First-principles data

Calculations on Sr3LaBi2 (Immm) with r²SCAN yield an atomic volume of 38.4 Å3/atom.

With GLLB-SC, we obtain for NaCl-type SrO (+1% biaxial strain in the (111) plane) (remark: doubtful) a hole effective mass mh* harmonically averaged over directions of 1.212 mₑ.